Simulation summary

TiCoPt2 (P4/mmm, no. 123) | r²SCAN+DMFT at 600 K with a fixed double counting, paramagnetic | E_g (DMFT, paramagnetic) 0.0 eV | largest instantaneous local magnetic moment along one axis from DMFT 1.55 μ_B | largest screened local moment along one axis from paramagnetic DMFT 0.47 μ_B
Ti3ZnN (Cmcm, no. 63), (011) slab | r²SCAN | work function φ 3.81 eV
ZnInPSe (R3m, no. 160), (01-18) slab | r²SCAN+rVV10 | surface energy 0.70 J m⁻²
Hf4C3O (Cmmm) | r²SCAN | density 12.92 g/cm3 | E_hull (compound itself excluded from the hull) 27 meV/atom | E_coh 7.93 eV/atom | electronic DOS g(E_F) 0.20 per eV per atom
Sr2Cu(SeO3)2Cl2 (P2_1/c, no. 14) | r²SCAN | theoretical band gap 1.50 eV
Ti8C3N2 (C2/m, no. 12) | r²SCAN | magnetic moment per atom 0.00 Bohr magnetons per atom
Dy4CoCd (F-43m, no. 216), (110) slab, spin-restricted | r²SCAN | surface energy 1.21 J m⁻²
Ba4AsS2 (Cmcm, no. 63) | r²SCAN (remark: the magnetic order is undecided) | magnetic moment per atom 0.14 Bohr magnetons per atom
V2MoSnH (Ama2, no. 40) | r²SCAN | density 8.22 g/cm3 | E_hull (compound itself excluded from the hull) 47 meV/atom | E_coh 4.24 eV/atom | electronic DOS g(E_F) 0.50 per eV per atom
FeTh2N3 (Immm) | derived from the RPA on the volume (on r²SCAN's orbitals) | thorium density in the compound from the random-phase approximation 8.81 g/cm3
Li2RhO3 (C2/m), u: 2.2, j: 0.19, bands: r2scan, kelvin: 600 | r²SCAN+DMFT on the frontier bands at 600 K with U = 2.2 eV and J = 0.19 eV | single-axis instantaneous local moment (frontier-band DMFT) 1 μ_B
ZnIrF6 (R-3, no. 148) | r²SCAN | theoretical band gap 0.48 eV